Computed values

compound; space group; functional; electron band mass [m0]
ScGaAl2N4; I-4; r²SCAN; 0.81